gaseous Ta(NH2)3⁻, anion of: triamidotantalum by ωB97M-V//ωB97X-D3(BJ) (remark: more diffuse functions might bind the anion more; the ion is at best metastable) -> 2S+1 (ground state) 2
boron-doped wurtzite AlN (4.17% of cation sites), (0001) film, εxx = εyy = +3%, single SQS cell (Al46B2N48) by r2SCAN+rVV10 (remark: not checked against measurements) -> static dielectric constant in the c-plane, strain-clamped 8.77, low-frequency dielectric constant for E ∥ c, clamped cell 9.90
amorphous Ga-Zn-O with Ga:Zn = 2:1, O atom (bonded to 2 Ga and 1 Zn; 2.82 Å from the defect) at interstitial H (charge -1; as a hydroxyl; nearest metals Ga at 2.4 Å, Ga at 2.4 Å, Ga at 2.5 Å, Ga at 2.5 Å and Ga at 2.6 Å) by DFT (r2SCAN) (remark: such values missed their lab check; a learned potential made the glass; metals trap two of the electrons, and in HSE06 such forms are almost never as stable as charge +1) -> ¹⁷O QCC (C_Q) 5.10 MHz, EFG tensor asymmetry 0.61
SiGe (F-43m) with P replacing 3.12% of the Ge atoms (7.3×10²⁰ cm⁻³), ordered alloy, periodic dopants in charge state q = 0, undoped lattice parameters from r2SCAN, w/o SOC by TASK on r2SCAN geometries (remark: the same calculation in HSE06 missed its lab check) -> calculated Eg(charged) − Eg(neutral) for the undoped host with as many extra electrons in jellium -0.025 eV, electron optical effective mass (undoped host, same electron concentration, jellium background) 0.352 m0, bare free-carrier plasmon energy of the impurity-free host with the same number of added electrons in jellium 1.69 eV
the aqueous equilibrium [TaO(OH)4(H2O)]⁻ + C6H8O7 ⇌ [Ta(C6H5O7)(OH)3]⁻ + 3 H2O, ligand, in any protonation state: citrate by ωB97M-V/C-PCM//B3LYP-D4 with no outer waters (remark: not checked against measurements, and ωB97M-V/SMD's mean absolute error on binding constants is 8.1 log units) -> logarithmic equilibrium constant log K at 25 °C 22.8
Cl atom loss from gaseous TaCl4(NH2) to form TaCl3(NH2) by ωB97M-V//ωB97X-D3(BJ) (remark: not checked against measurements) -> D_0 3.84 eV
the reaction C2H2* → 2 CH* on Ru(10-15) by rev-vdW-DF2 (remark: this method missed its lab check) -> transition-state energy relative to the adsorbed reactant 1.07 eV, apparent activation barrier, referenced to the gas-phase reactant -2.26 eV
gas-phase dissociative ionization e⁻ + SiMe2(NEt2) → SiMe2 + NEt2⁺ (rearranged) + 2 e⁻ by B2GP-PLYP-D3(BJ)//ωB97X-D3(BJ) (remark: not checked against measurements) -> 0 K thermochemical limit for the reaction 8.01 eV
gaseous AlHBr, name: bromohydridoaluminium by ωB97M-V//ωB97X-D3(BJ) (remark: not checked against measurements) -> vertical ionization potential 8.08 eV, EA_vert 1.29 eV, adiabatic EA 1.77 eV, negative-ion vertical detachment energy 2.13 eV
Cu2O(100) with 5.6 bridging OH per nm² (a model of copper's native oxide), reaction C6H6N* + H2 → aniline + H* at a full inhibitor layer of aniline (bound by aniline + OH* → C6H6N* + H2O; 4.2 per nm²), 1.43 nm² cell by HSE06-D3(BJ)//r2SCAN+rVV10 (remark: r2SCAN+rVV10 missed its lab check on layers' densities and losses) -> reaction energy before product desorption, relative to the separated reactants 0.40 eV, E(separated products) − E(separated reactants) 0.71 eV, E_des of the gaseous product 0.31 eV
H_i defect in amorphous In-Ga-Zn oxide, cation ratio In:Ga:Zn = 1:3:2, mean of the values at the individual sites by DD-PBE0 (remark: a learned potential made the glass; not checked against measurements; leaves out levels buried in the valence band, so may be too shallow; some of its traps are shallow in r2SCAN, and may ionise in a larger cell) -> filled Kohn-Sham defect level relative to the conduction band minimum (charge -1, as a hydroxyl beside two trapped electrons) -2.27 eV
amorphous In-Ga-O with In:Ga = 1:1, In atom (bonded to 5 O at 2.02 to 2.49 Å), no defects, quench #3 by r2SCAN with semicore states (remark: such values missed their lab check, which had only other elements; a learned potential made the glass) -> C_Q (e²qQ/h) of ¹¹⁵In 323 MHz